Simulation summary

r2SCAN meta-GGA predicts that Hf5Mg3O13 [P1] has a volume of 12.0 Å³/atom. HSE06 hybrid DFT predicts that Cs2KGdH6 [Fm-3m] (remark: the magnetic order is undecided) has a magnetic moment of 0.70 μB/atom. r2SCAN meta-GGA gives a (0 1 0) slab of HfScLaCaO6 [P2_1] a surface energy of 1.40 J/m2. RPBE gives a (0001) slab of Ta4Ti9LiNS25 [P3] (slab: large) (remark: relaxed again to a c axis 13% longer than its try's) an adsorption energy of H by RPBE of -0.14 eV, an adsorption energy of OH by RPBE of 1.03 eV and an adsorption energy of H less that of OH by RPBE of -1.17 eV. r²SCAN+rVV10 gives the (101) surface of Ba3SnO [Imma] a surface energy of 0.77 J/m2. r2SCAN meta-GGA gives lithium aluminium oxide [I-42d] a calculated band gap of 5.91 eV. r2SCAN meta-GGA predicts that Y13N15 [Cmmm] has a density of 5.27 g/cm³, an energy above competing phases of 62 meV/atom and a cohesive energy of 6.24 eV/atom. r²SCAN+rVV10 gives HgMg2Se2 [P3c1] a density of 5.14 g/cm³, an energy above competing phases of 126 meV/atom and a cohesive energy of 3.01 eV/atom. r2SCAN meta-GGA gives Al4Fe5Mn [Pmmm] a density of 5.73 g/cm³, an energy above competing phases of 81 meV/atom, a cohesive energy of 4.26 eV/atom and a states at Fermi level of 0.47 per eV per atom. r2SCAN meta-GGA predicts that Co8FeTa3 [C2/m] has a density of 12.37 g/cm³, a cohesive energy of 5.59 eV/atom and a states at Fermi level of 0.695 per eV per atom. r²SCAN+rVV10 gives ZnSbSe2S [P-3m1] a formation energy of -0.43 eV/atom. HSE06 hybrid DFT gives RuTaSb [F-43m] a calculated least direct gap of 2.60 eV, a calculated band gap with spin-orbit coupling of 1.27 eV, a density of 11.66 g/cm³ and an energy above competing phases of -142 meV/atom. r2SCAN meta-GGA gives ScTi4N5 [Immm] a formation energy of -1.99 eV/atom. r2SCAN meta-GGA gives CdCa2O3 [Cmcm] a shear modulus of 31 GPa and a Young's modulus of 84 GPa. r2SCAN meta-GGA predicts that Zr2N [I4_1/amd] has a volume of 16.4 Å³/atom. r2SCAN meta-GGA gives Ti2CN [R-3m] a formation energy of -1.50 eV/atom. r2SCAN meta-GGA gives Ga3Au8La3 [C2/m] a volume of 21.1 Å³/atom. r2SCAN meta-GGA predicts that the (100) surface of NaBeAsO4 [I-4] has a surface energy of 0.79 J/m2. HSE06 hybrid DFT predicts that AlMgBO4 [P2_1/m] has a calculated band gap of 6.97 eV. r2SCAN meta-GGA predicts that the (110) surface of Ba3SrO4 [Pm-3m] has a surface energy of 0.62 J/m2. r2SCAN meta-GGA predicts that Fe2VAl [Fm-3m] has a magnetic moment of 0.00 μB/atom. r2SCAN meta-GGA gives MgPd2Ga [I4/mmm] a density of 8.55 g/cm³, an energy above competing phases of -5 meV/atom, a cohesive energy of 3.89 eV/atom and a states at Fermi level of 0.36 per eV per atom. r2SCAN meta-GGA gives OsSi2P4 [Pc] an electronic permittivity by r2SCAN of 13.69. r2SCAN meta-GGA predicts that a (21-30) slab of Th2Y [P6/mmm] has a work function of 3.42 eV. r2SCAN meta-GGA gives the (210) surface of NiRuP [F-43m] (no spin) a surface energy of 2.09 J/m2. r2SCAN meta-GGA predicts that Ga2ZnSiN4 [Pmn2_1] has a bulk modulus of 206 GPa. r2SCAN meta-GGA gives the (116) surface of Ni6Cu3Ga2Si [I4/mmm] an adsorption energy of C by r2SCAN of 2.50 eV, an adsorption energy of CH3 by r2SCAN of 0.31 eV and an adsorption energy of C less that of CH3 by r2SCAN of 2.19 eV. r2SCAN meta-GGA gives Rb3Bi2(PO4)3 [C2/c] a formation energy of -2.23 eV/atom. r²SCAN+rVV10 gives Cu2SiTe2Se [Cc] a volume of 23.8 Å³/atom. r2SCAN meta-GGA gives the (111) surface of Ta2C [Cmce] a surface energy of 3.05 J/m2. GGA-PBEsol predicts that BiRaCsTeO6 [P4_2/mmc] has a formation energy of -1.66 eV/atom. r2SCAN meta-GGA gives Ga2BiLaO6 [Cmc2_1] an electrons' distance to the next band at their edge of 0.71 eV, a holes' least distance to the next band, among the states near their edge of 0.39 eV, a hole mass in the lightest direction of 2.81 mₑ, a hole mass in the heaviest direction of 4.53 mₑ, a distance from the holes' edge to the other spin's of 0.00 eV and a holes' distance to the next band at their edge of 0.56 eV.